DFT results

1. α-cristobalite SiO2(101) with 4.9 Q³ silanols/nm², surface O atom (bonded to H and Si, and to Hf of the adsorbate; level with the adsorbate-free surface's top heavy atom) beside the adsorbed product of the step O-Hf(NEtMe)3* + H → O-Hf(NEtMe)2(NMeCHMe)* + H2 (earlier: Hf(NEtMe)4 binds at O-H and loses NEtMe as HNEtMe), coverage 0.61 × 10¹⁴ cm⁻²: r²SCAN on r²SCAN+rVV10 geometries (remark: the product may have lower forms) Bader charge of O (ground state) -1.48 e